DFT results

1. Ti4Ni3Pt3 [Amm2], 1 + 1 superlattice: r²SCAN calculated band gap 0.00 eV
2. Cu₃Ni₃Li₂ [R-3m], 2/2 SL: r²SCAN calculated band gap 0.00 eV
3. Ta₂NiIrP₂ [Pmn2₁], 2/2 SL: r²SCAN formation energy from the elements -0.72 eV/atom
4. Co₂ZrGe₂ [I4/mmm]: MACE-MPA-0 (machine-learned potential) V/N 14.7 Å3/atom
5. Cu₃In [I4/mmm]: vdW-DF-C09 (remark: doubtful: it relaxed to a cell whose proportions differ from the given one's by over 8%) V/N 13.8 Å3/atom
6. V5Cr [Cmmm]: r²SCAN (remark: doubtful) lattice parameter a 4.081 angstrom
7. ordered K₀.₅Na₀.₅CdBi [P-3m1]: GGA-PBEsol V/N 30.6 Å3/atom
8. AgCu [R-3m]: RPA@r²SCAN formation energy from the elements 0.10 eV/atom
9. AgAuCu₂Co₂Sn₂ [Pmmm], 2/2 SL: SevenNet-0 (machine-learned potential) (remark: doubtful: it relaxed to a cell whose proportions differ from the given one's by over 8%) V/N 15.5 Å3/atom
10. LaDyCo₄B₂C₂ [Amm2], 1/1 SL: SevenNet-l3i5 (machine-learned potential) (remark: not the ground state) formation energy from the elements -0.38 eV/atom
11. Rb2Al2AsP [P2/m], 1 + 1 superlattice: GGA-PBEsol V/N 26.2 Å3/atom
12. tetragonal chromium monoboride: optB88-vdW near-Fermi-level density of states (DOS, window half-width ≈ 0.4 eV) 0.636 states/eV per atom
13. ReSSe [F-43m]: GGA-PBEsol V/N 18.5 Å3/atom
14. TaAg [Cmme]: vdW-DF2 near-Fermi-level density of states (DOS, window half-width ≈ 0.4 eV) 0.693 states/eV per atom
15. Fe₃Co [Pmmn]: r²SCAN (remark: doubtful: it relaxed to a cell whose proportions differ from the given one's by over 8%) formation energy from the elements 0.06 eV/atom
16. PdAu₄ [Immm]: PET-OMAD-S (machine-learned potential) V/N 16.4 Å3/atom
17. ordered Mo₃Mg₀.₅Cd₀.₅ [P-4m2], 2/2 SL: PET-OMat-S (machine-learned potential) formation energy from the elements 0.36 eV/atom
18. ordered Cr₄In₀.₅Ga₀.₅ [P4/m], 1/1 SL: GGA-PBEsol (remark: not the ground state; doubtful) near-Fermi-level density of states (DOS, window half-width ≈ 0.4 eV) 0.745 states/eV per atom
19. Zr4Ag [I4/mmm]: GGA-PBEsol V/N 21.1 Å3/atom
20. Sr2CaNBi [P4/mmm]: PET-MAD-S 1.6 (machine-learned potential) V/N 26.9 Å3/atom
21. ordered K₀.₅Na₀.₅NbO₃ [P4/mmm], 1/1 SL: SevenNet-0 (machine-learned potential) formation energy from the elements -2.45 eV/atom
22. CaMgPN3 [Cm], 1 + 1 superlattice: SevenNet-0 (machine-learned potential) bulk modulus B 130 GPa
23. VPd₂Pt₂ [P4/m], 1/1 SL: GGA-PBEsol V/N 14.3 Å3/atom
24. ordered Cr₂Mn₃Al₀.₅In₀.₅ [P4/mmm], 1/1 SL: M06-SX near-Fermi-level density of states (DOS, window half-width ≈ 0.4 eV) 0.204 states/eV per atom